{"formula": "CeOS", "sg": "F-43m", "xc": "r2SCAN+D3(BJ)", "hole mass (harmonic mean over directions) [m_e]": 1.217}
{"formula": "K2SnWO6", "sg": "Fm-3m", "xc": "DFT-PBEsol", "remark": "doubtful", "hole mass (harmonic mean over directions) [m_e]": 1.400}
{"formula": "tin tungsten oxide SnWO5", "sg": "Pm", "case": "biaxially strained by +0.5% in the (001) plane", "xc": "DFT-PBEsol", "remark": "doubtful", "hole mass (harmonic mean over directions) [m_e]": 2.117}
{"formula": "bismuth iron indium oxide Bi2FeInO6", "sg": "R3", "xc": "LDA+U", "remark": "doubtful", "hole mass (harmonic mean over directions) [m_e]": 2.922}
{"formula": "Ag4ClI3", "sg": "P3m1", "case": "ε_[11-20] = +2%, uniaxial", "xc": "DFT (LDA)", "hole mass (harmonic mean over directions) [m_e]": 0.542, "energy relative to the unstrained cell [meV/atom]": 0.739, "uniaxial stress, positive in tension [GPa]": 0.420}
{"formula": "Ge5SiN8", "sg": "I-4", "xc": "DFT-r2SCAN", "remark": "doubtful", "hole mass (harmonic mean over directions) [m_e]": 1.423}
{"formula": "CSiO4", "sg": "Cmmm", "xc": "DFT-PBEsol", "hole mass (harmonic mean over directions) [m_e]": 1.540}
{"formula": "Al3PAsSb", "sg": "P3m1", "case": "at 4 GPa", "xc": "DFT-PBE", "hole mass (harmonic mean over directions) [m_e]": 0.257}
{"formula": "rutile SnO2", "sg": "P42/mnm", "xc": "DFT-PBEsol", "hole mass (harmonic mean over directions) [m_e]": 1.384}
{"formula": "La3Ti2N3O4", "sg": "I-4m2", "case": "at 12 GPa", "xc": "DFT (LDA)", "hole mass (harmonic mean over directions) [m_e]": 0.532}
{"formula": "Mo4SeTe7", "sg": "P3m1", "case": "+1% biaxial strain in the (0001) plane", "xc": "rev-vdW-DF2", "hole mass (harmonic mean over directions) [m_e]": 1.320, "energy relative to the unstrained cell [meV/atom]": 2.239, "mean in-plane stress, positive in tension [GPa]": 1.514}
{"formula": "cadmium zinc sulfide CdZnS2", "sg": "Cm", "case": "+1% [001] uniaxial strain, lateral dimensions fixed", "xc": "DFT-PBEsol", "hole mass (harmonic mean over directions) [m_e]": 0.319, "energy relative to the unstrained cell [meV/atom]": 0.615, "uniaxial stress, positive in tension [GPa]": 1.112}